{"formula": "gaseous Cu(dmap)", "case": "name: (1-dimethylamino-2-propoxo)copper", "xc": "binary-encounter-Bethe (BEB) theory on Hartree-Fock orbitals with an ωB97M-V threshold", "remark": "not checked against measurements; its ionization threshold is unsure; Hartree-Fock's electronic state may differ from DFT's", "total electron ionization (EI) cross-section maximum [Å²]": 19.1, "electron kinetic energy at the ionisation cross-section peak (E_peak) [eV]": 92}
{"formula": "gaseous Ni(CO)2(SMe2)", "case": "name: dicarbonyl(dimethyl sulfide)nickel", "xc": "binary-encounter-Bethe (BEB) theory on Hartree-Fock orbitals with an ωB97M-V threshold", "remark": "not checked against measurements; its ionization threshold is unsure; Hartree-Fock's electronic state may differ from DFT's", "total electron ionization (EI) cross-section maximum [Å²]": 16.7, "electron kinetic energy at the ionisation cross-section peak (E_peak) [eV]": 94}
{"formula": "gaseous Si(iBu)F3", "case": "name: trifluoro(isobutyl)silane", "xc": "binary-encounter-Bethe (BEB) theory on Hartree-Fock orbitals with an ωB97M-V threshold", "remark": "not checked against measurements", "total electron ionization (EI) cross-section maximum [Å²]": 14.6, "electron kinetic energy at the ionisation cross-section peak (E_peak) [eV]": 90}
{"formula": "gaseous InMe(OH2)", "case": "name: aqua(methyl)indium", "xc": "binary-encounter-Bethe (BEB) theory on Hartree-Fock orbitals with an ωB97M-V threshold", "remark": "not checked against measurements", "total electron ionization (EI) cross-section maximum [Å²]": 10.3, "electron kinetic energy at the ionisation cross-section peak (E_peak) [eV]": 71}
{"formula": "gaseous BH2(NHMe)", "case": "name: (methylamino)borane", "xc": "binary-encounter-Bethe (BEB) theory on Hartree-Fock orbitals with an ωB97M-V threshold", "remark": "not checked against measurements", "total electron ionization (EI) cross-section maximum [Å²]": 7.56, "electron kinetic energy at the ionisation cross-section peak (E_peak) [eV]": 76}
{"formula": "gaseous FeI(CO)3", "case": "name: tricarbonyliodoiron", "xc": "binary-encounter-Bethe (BEB) theory on Hartree-Fock orbitals with an ωB97M-V threshold", "remark": "not checked against measurements; Hartree-Fock's electronic state may differ from DFT's; a ground state's spin is unsure", "total electron ionization (EI) cross-section maximum [Å²]": 15.3, "electron kinetic energy at the ionisation cross-section peak (E_peak) [eV]": 83}
{"formula": "gaseous SnCl2(NH2)", "case": "name: amidodichlorotin", "xc": "binary-encounter-Bethe (BEB) theory on Hartree-Fock orbitals with an ωB97M-V threshold", "remark": "not checked against measurements", "total electron ionization (EI) cross-section maximum [Å²]": 12.2, "electron kinetic energy at the ionisation cross-section peak (E_peak) [eV]": 68}
{"formula": "gaseous SiCl3(SH)", "case": "name: trichloro(sulfanyl)silane", "xc": "binary-encounter-Bethe (BEB) theory on Hartree-Fock orbitals with an ωB97M-V threshold", "remark": "not checked against measurements", "total electron ionization (EI) cross-section maximum [Å²]": 14.9, "electron kinetic energy at the ionisation cross-section peak (E_peak) [eV]": 70}
{"formula": "gaseous GeCl", "case": "name: chlorogermylidyne radical", "xc": "binary-encounter-Bethe (BEB) theory on Hartree-Fock orbitals with an ωB97M-V threshold", "total electron ionization (EI) cross-section maximum [Å²]": 7.29}
{"formula": "gaseous As(OH)2", "case": "name: dihydroxoarsenic", "xc": "binary-encounter-Bethe (BEB) theory on Hartree-Fock orbitals with an ωB97M-V threshold", "remark": "not checked against measurements", "total electron ionization (EI) cross-section maximum [Å²]": 6.95, "electron kinetic energy at the ionisation cross-section peak (E_peak) [eV]": 80}
{"formula": "gaseous RuMeCl3", "case": "name: trichloro(methyl)ruthenium", "xc": "binary-encounter-Bethe (BEB) theory on Hartree-Fock orbitals with an ωB97M-V threshold", "remark": "not checked against measurements; Hartree-Fock's electronic state may differ from DFT's; a ground state's spin is unsure", "total electron ionization (EI) cross-section maximum [Å²]": 16.6, "electron kinetic energy at the ionisation cross-section peak (E_peak) [eV]": 74}
{"formula": "gaseous ZnEt2(SMe2)", "case": "name: (dimethyl sulfide)diethylzinc", "xc": "binary-encounter-Bethe (BEB) theory on Hartree-Fock orbitals with an ωB97M-V threshold", "remark": "not checked against measurements", "total electron ionization (EI) cross-section maximum [Å²]": 23.8, "electron kinetic energy at the ionisation cross-section peak (E_peak) [eV]": 73}
{"formula": "gaseous GaF3", "case": "name: gallium trifluoride", "xc": "binary-encounter-Bethe (BEB) theory on Hartree-Fock orbitals with an ωB97M-V threshold", "remark": "its ionization threshold is unsure", "total electron ionization (EI) cross-section maximum [Å²]": 5.43}
{"formula": "gaseous GeH2(PH3)", "case": "name: dihydrido(phosphine)germanium", "xc": "binary-encounter-Bethe (BEB) theory on Hartree-Fock orbitals with an ωB97M-V threshold", "remark": "not checked against measurements", "total electron ionization (EI) cross-section maximum [Å²]": 9.83, "electron kinetic energy at the ionisation cross-section peak (E_peak) [eV]": 55}
{"formula": "gaseous AlBr2", "case": "name: aluminium dibromide", "xc": "binary-encounter-Bethe (BEB) theory on Hartree-Fock orbitals with an ωB97M-V threshold", "remark": "not checked against measurements", "total electron ionization (EI) cross-section maximum [Å²]": 11.0, "electron kinetic energy at the ionisation cross-section peak (E_peak) [eV]": 58}
{"formula": "gaseous GaH3(C2H4)", "case": "name: (ethylene)trihydridogallium", "xc": "binary-encounter-Bethe (BEB) theory on Hartree-Fock orbitals with an ωB97M-V threshold", "remark": "not checked against measurements", "total electron ionization (EI) cross-section maximum [Å²]": 9.49, "electron kinetic energy at the ionisation cross-section peak (E_peak) [eV]": 70}